Computed values

ordered Ge₀.₉₃₇₅Si₀.₀₆₂₅ (space group No. 156), -1.2% biaxial strain in the (0001) plane; PBE; length of lattice vector a 4.010 Å; cell length c 26.72 Å; theoretical density 4.986 g/cm³; mean nearest-neighbour distance 2.465 Å; minimum first-shell coordination distance d_min of Si 2.448 Å; maximum distance from Si to its first-shell neighbors 2.449 Å
Ba₂ZnTeO₆ (space group No. 225), +2% biaxial strain in the (001) plane, other dimensions held; PBEsol; calculated Eg^dir 0.405 eV
AgCu₂Al (space group No. 65); PBE; volume per atom 14.2 A^3/atom
Li₂CdNb₂O₇ (space group No. 139), on the lattice of Li2SrNb2O7; WC (remark: doubtful); directionally averaged hole effective mass (harmonic mean) 2.229 m_e
RuCu₉Al₂ (space group No. 164), at 10 GPa; r2SCAN; length of lattice vector a 4.020 Å; cell length c 9.845 Å; theoretical density 8.761 g/cm³; mean nearest-neighbour distance 2.429 Å; minimum first-shell coordination distance d_min of Cu 2.405 Å; maximum distance from Cu to its first-shell neighbors 2.848 Å
ordered W₀.₇₅Mo₀.₂₅O₃ (space group No. 8), +2.4% uniaxial strain along [100]; PBEsol (remark: doubtful); directionally averaged hole effective mass (harmonic mean) 1.668 m_e
AlVO₄ (aluminum vanadate) (space group No. 186), on the lattice of AlPO4; HSE03; calculated energy band gap 5.21 eV
In₄AlGaSe₃S₃ (space group No. 8), +2% biaxial strain in the (001) plane, other dimensions held; PBE+D3(BJ); mean nearest-neighbour distance 2.561 Å; minimum first-shell coordination distance d_min of Se 2.664 Å; maximum distance from Se to its first-shell neighbors 2.700 Å
Al₆PN₅ (space group No. 157); PBE (remark: doubtful); directionally averaged hole effective mass (harmonic mean) 0.805 m_e
SrLa₂TiO₆ (space group No. 155); BLYP; CBM effective mass 1.17 m_e
CuGaCd (space group No. 47), -2.25% biaxial strain in the (001) plane; PBEsol (remark: doubtful); out-of-plane strain ε⊥ for the (001) orientation 1.444 %
CdPb₃O₄ (space group No. 99); PBE+D3(BJ) (remark: doubtful); directionally averaged hole effective mass (harmonic mean) 0.970 m_e